DFT results

| crystal | space group | system | functional | remark | result |
|---|---|---|---|---|---|
| the reaction HBr* → Br* + H* on Mo(110) precovered with 8.0 N per nm² | - | 1.12 nm² cell | rev-vdW-DF2 | not checked against measurements | ΔE of reaction with adsorbates at infinite separation -1.29 eV |
| amorphous SiO2 film surface with an areal OH density of 4.1/nm² | - | reaction OH* + ethanedithiol → C2H5S2* + H2O (ethanedithiol = 1,2-ethanedithiol), 1.45 nm² supercell | optB88-vdW//r2SCAN+rVV10 | r2SCAN+rVV10 missed its lab check on barriers; one patch of a glass that a learned potential made; the slab has a lower form | activation barrier relative to the adsorbed state 1.73 eV; TS energy relative to separated reactants 0.65 eV |
| hexafluorobutadiene adsorbed on amorphous Al2O3 with 7.2 F per nm² | - | associative (non-dissociative) adsorption at 0.90 nm⁻² | r2SCAN+rVV10 | one small patch, and a learned potential made the glass; the surface is metastable, as it has a lower form | shortest F(adsorbate)-Al(surface) bond length 2.03 angstrom; largest-magnitude change in C-F bond length on adsorption (signed) 0.063 angstrom; maximum change in C–C bond length upon adsorption -0.013 angstrom |
| am-InGaZnO4 with a surface OH concentration of 6.9 per nm² | - | surface Ga atom (bonded to 3 O, and to C of the adsorbate; 1.1 Å below the adsorbate-free surface's top heavy atom) beside intact adsorbed CF2, surface coverage 0.86 nm⁻² | PBEsol ΔSCF on r2SCAN+rVV10 geometries | its lab check passed, but had no case like this; one small patch, and a learned potential made the glass; the surface is metastable, as it has a lower form; a bond of the surface opens | Ga 2p3/2 binding energy shift relative to the substrate peak 0.41 eV |
| gas-phase dissociative electron attachment e⁻ + MoCl4(NCMe)2 → MoCl4(NCMe)⁻ + MeCN | - | NCMe: acetonitrile | r2SCAN-D4//ωB97X-D3(BJ) | not checked against measurements | thermochemical onset at 0 K -1.68 eV |
| reaction Ru(CH2CHCHCH2)(PhEt)(g) + 8 H2(g) → Ru(s) + 4 C2H4(g) + 4 CH4(g) | - | PhEt: ethylbenzene | optB88-vdW//rev-vdW-DF2 | this method missed its lab check, putting depositions too far uphill | reaction energy (electronic) -3.77 eV; reaction free energy at 200 °C with each gas at 1 bar -3.06 eV; reaction free energy at 300 °C with each gas at 1 bar -3.13 eV; reaction free energy at 400 °C with each gas at 1 bar -3.17 eV |
| silicon (Si) | Fd-3m | Bi_Si at a Lomer edge dislocation, Burgers vector 1/2⟨110⟩, line along ⟨110⟩, glide plane (001), core structure: 5/7 ring, one defect per 15.4 Å of line | r²SCAN | the crystal between the cell's cores is strongly sheared | d_min(Bi–X) in bulk, X = any neighboring atom, charge state +1 2.62 angstrom; Lowdin charge of Bi, bulk defect in charge state +1 0.31 e |
| TiCl4 precursor or reactant on an unpassivated monoclinic HfO2(001) surface | - | associative (non-dissociative) adsorption at 0.95 nm⁻² | r2SCAN+rVV10 | the surface is metastable, as it has a lower form; at best metastable, as a reacted form is lower in r2SCAN+rVV10 | shortest Cl(adsorbate)-Hf(surface) bond length 2.64 angstrom; shortest Ti(adsorbate)-O(surface) bond length 1.75 angstrom; largest-magnitude change in Ti-Cl bond length on adsorption (signed) 0.342 angstrom |
| gas-phase ion-pair dissociation e⁻ + TeI2 → TeI⁺ + I⁻ + e⁻ | - | - | CCSD(T)//ωB97X-D3(BJ) | not checked against measurements | thermochemical onset at 0 K 6.90 eV |
| single Nb atom on freestanding 1T-PtSe2 monolayer with one Se vacancy in the top Se layer | - | - | RPBE on r2SCAN+rVV10 geometries | not checked against measurements; from below, a trap on the path costs more to leave; assumes that the spin changes freely | penetration barrier from above, relative to the landing site 2.66 eV; energy barrier for penetration through the sheet from below, measured from the landing site 0.07 eV |
| V_Si near the Si3N4/Si(001) interface | - | depth 1.1 Å in Si (interface 2), 2 N + 2 Si coordination | HSE06 | one site in one model | net spin moment, q = -2 0.00 μB; d_min(N-Si) across the vacancy, q = -2 1.81 angstrom |
| electron-impact cracking of Si(SiH3)2 gas to Si(SiH3)⁺ + SiH3 + 2e⁻ | - | - | r2SCAN-D4//ωB97X-D3(BJ) | not checked against measurements | thermochemical onset at 0 K 10.42 eV |
| cubic indium arsenide | F-43m | Ge_In, net charge +1 e | GGA-PBEsol | the host's gap nearly or wholly closes in this functional | Ge–As bond-stretching force constant (4 nearest As neighbours) 4.9 eV/Å² |
| gaseous Nb2Cl6O2 in the saturated vapor over solid NbOCl3 | - | chain-type crystal, SG P-421m, 4 f.u./primitive cell | PBE0-D4//rev-vdW-DF2 | the same calculation in rev-vdW-DF2 missed its lab check on differences between like compounds; melting and decomposition are ignored; the crystal's vibrations may need more k-points | mole fraction at T(P_vap = 1 Torr) 1.7e-05 |
| gas-phase dissociative electron attachment e⁻ + Co(acac)3 → Co(acac)2⁻ + acac | - | acac: acetylacetonato | ωB97M-V//ωB97X-D3(BJ) | not checked against measurements; a ground state's spin is unsure | thermochemical onset at 0 K 1.75 eV |
| the product complex of the gas-phase ligand exchange Cu(acac)2 + Zn(C2H5)2 → Cu(C2H5)(acac) + Zn(C2H5)(acac) | - | doublet; acac: acetylacetonate | ωB97X-D3(BJ) | - | r(Cu–O) of the scissile bond 2.12 angstrom; Cu–O Mayer BO (bond cleaved in the reaction) 0.26; r(Zn–C) of the scissile bond 4.72 angstrom; Zn–C Mayer BO (bond cleaved in the reaction) 0.00; separation of the copper and carbon atoms between which the reaction forms a bond 1.96 angstrom; Mayer bond order (MBO) of the Cu–C bond created during the reaction 0.94 |